Simulation summary

compound	system	theory	remark	highest temperature of the ALD window (scanned from 50 to 400 °C) [°C]
thermal atomic layer deposition of Rh on Rh(111) from Rh(CH₂CHCH₂)₃ and O₃, with Rh(CH₂CHCH₂)₃ dosed first	doses: 10 Pa for 2 s then 100 Pa for 10 s, with 5 s purges	a mean-field microkinetic model on optB88-vdW//rev-vdW-DF2 (worse than guessing on published processes)	this model missed its lab check; depends on steps whose barriers are unknown; the model has no sink for the precursor's carbon, so any that stays limits growth; no sign that the precursor is stable	400